Simulation summary

1. Ir [Fm-3m], P on Ir's site at the 1/2⟨110⟩ 60° dislocation, Burgers vector 1/2⟨110⟩, line along ⟨110⟩, glide plane (111), one defect per 8.1 Å of line: PBEsol distance from the dislocation core center to the most stable site 3.3 Å